DFT results

According to r2SCAN, a substitutional As impurity at the O site in corundum (alumina) (total magnetization (μB): 0 for q = +3, 1 for q = +2, metastable minimum for q = +3) (remark: it has rearranged away from the named sites; one charge is never the lowest (negative U); such values missed their lab check) has an E(q = +3, Req of q = +2) − E(q = +3, Req of q = +3) of 1.75 eV, a Huang–Rhys factor in charge state +3, starting from the geometry of charge state +2 of 39, a ħω_eff, charge state q = +3, along the +3/+2 configuration coordinate of 39 meV, an E(q = +2, Req of q = +3) − E(q = +2, Req of q = +2) of 2.22 eV, a Huang–Rhys factor in charge state +2, starting from the geometry of charge state +3 of 58 and a ħω_eff, charge state q = +2, along the +3/+2 configuration coordinate of 33 meV.

At the rev-vdW-DF2 level, AlH3(N(CH3)3) adsorbed on Al-terminated Al3Ti(110) precovered with 15.0 F per nm² (slab cell with a surface area of 1.4 nm²) (remark: this method missed its lab check on clean surfaces; the surface itself rearranges; the layer rearranges into a lower form than its reference; an adsorbed state may be short-lived; it may split as it lands; may include a further rebuilding of the surface) shows an adsorption energy (negative values indicate binding) of -0.81 eV.

According to HSE06, a Ga atom (bonded to 3 N at 1.86 to 1.87 Å; 2.4 Å from the defect's centre; 6.0 Å into the GaN from the interface at the Ga face (0001) of GaN) at an N vacancy (charge +3; 6.2 Å into the GaN from the interface at the N face (000-1) of GaN) in a stack of Al0.25Ga0.75N grown pseudomorphically on GaN(0001) (remark: one small model of the interface; the alloy is an ordered stand-in) has a net charge on Ga from ground-state IAO population analysis of 0.88 e.

According to HSE06 ΔSCF, an O atom (bonded to 1 H at 0.98 Å, 1 Si at 1.67 Å and 1 Hf at 2.39 Å; bonded to the added H; 0.8 Å into the amorphous SiO2 from the interface) at interstitial H (charge +1; 1.7 Å into the amorphous SiO2 from the interface) in a stack of (001)-oriented monoclinic HfO2 on amorphous SiO2 (remark: atoms' shifts narrowly missed their lab check; one small model of the interface) has a ΔBE (O 1s, same atom, with defect minus without) of 3.19 eV.